SOGGA gives Ca3AlO (Pm-3m) (-1% uniaxial strain along [110]) a DOS near E_F (about ±0.2 eV) of 0.699 states/eV per atom.

MS0 gives IrPdGe4 (P4/mmm, No. 123) (in the IrNiGe4 lattice) a DOS near E_F (about ±0.2 eV) of 0.221 states/eV per atom.

DFT (PBEsol) gives SnLa2TiO6 (P21/c) a hole effective mass (harmonic mean over directions) of 0.601 m₀.

r2SCAN meta-GGA predicts that K2BaSnI6 (R3, No. 146) (uniaxial strain ε = -1.6% along [11-20]) has a lowest zone-center optical phonon frequency (negative if imaginary) of 27.58 1/cm.

mBEEF predicts that Ca4Cl3FAt4 (I-42m) has a hole effective mass (harmonic mean over directions) of 1.942 m₀.

PET-MAD-S 1.6 (machine-learned potential) gives TaNbN (P-3m1) (remark: without LO-TO splitting) an ω_max(Γ) of 547 1/cm.

mBJ gives CdI2-type silicon(IV) sulfide (P-3m1, No. 164) (uniaxial strain ε = +0.5% along [11-20]) a calculated band gap of 2.26 eV.

DFT (PBEsol) gives MoAlB4 (P6/mmm, No. 191) (uniaxial strain ε = -0.8% along [1-100]) an a-axis lattice constant of 2.953 angstrom, a unit cell dimension c of 6.712 angstrom, a calculated density of 5.417 g/cm3, an average nearest-neighbor distance of 1.933 angstrom, a shortest B–neighbor distance in the first coordination shell of 1.705 angstrom and a longest center-to-vertex distance in the B coordination polyhedron of 1.711 angstrom.

r2SCAN meta-GGA predicts that Zn2Ga2O5 (R3m) (on the lattice of Cd2Ga2O5) (remark: without LO-TO splitting) has an ω_max(Γ) of 573 1/cm.

DFT (PBEsol) predicts that LaNi4Ga (Cmmm, No. 65) has a calculated band gap of 0.00 eV.

rMS-RPBEl predicts that NbRh2Zn (Fm-3m, No. 225) has a calculated band gap of 0.00 eV.

HSE06 hybrid DFT predicts that Ta2NbMo3 (R-3m, No. 166) has a DOS near E_F (about ±0.2 eV) of 0.476 states/eV per atom.